Calculated properties

crystal & case & theory & remark & result \\
\hline
SiF$_2$CH$_3$(ads) on CoSi$_2$(110) with Co/Si termination & - & rev-vdW-DF2 & this method missed its lab check & formation energy relative to CH$_4$(g), SiH$_4$(g), HF(g) and H$_2$(g) -3.13 eV \\
CH$_3$O on PF$_3$/Ir(111) at a precoverage of 2.9 PF$_3$/nm² & slab cell with a surface area of 1.03 nm² & optB88-vdW//rev-vdW-DF2 & the same calculation in rev-vdW-DF2 missed its lab check on clean surfaces & formation energy relative to CH$_4$(g), H$_2$O(g) and H$_2$(g) 1.01 eV; change in adsorbate binding energy from the clean surface (positive = weakened, negative = strengthened) -0.06 eV \\
Mo(PhMe) adsorbed on Mo(110) precovered with 9.1 O per nm² & slab cell with a surface area of 1.75 nm² & optB88-vdW//rev-vdW-DF2 & the same calculation in rev-vdW-DF2 missed its lab check on clean surfaces & formation energy referenced to solid Mo and gas-phase CH$_4$ and H$_2$ 5.93 eV \\